[RPBE//rev-vdW-DF2] dissociation of adsorbed SiH4 into adsorbed SiH3 and H on the Nb-covered, Si-terminated NbSi2(10-12) surface (16.9 Nb nm⁻²), periodic surface cell of 1.53 square nanometres (remark: the surface itself rearranges; counts from the reactant's rearranged layer; the layer is metastable; the clean surface's value is doubtful): transition-state energy relative to that on the clean surface, both referenced to the gas phase = -1.63 eV